{"formula": "Al4CO4", "sg": "I-4", "xc": "DFT (r2SCAN)", "density [g cm⁻³]": 2.91, "E_coh [eV atom⁻¹]": 6.14}
{"formula": "SrCaW₂O₈", "sg": "C2/m, No. 12", "xc": "PBE0", "volume [Å3/atom]": 18}
{"formula": "TiNbO₃", "sg": "R3̄, No. 148", "xc": "r2SCAN+U", "E_form [eV atom⁻¹]": -2.8}
{"formula": "LaNiSi₂", "sg": "Cmcm, No. 63", "case": "(131) surface plane, no spin", "xc": "DFT (LDA)", "vacuum work function [eV]": 3.8}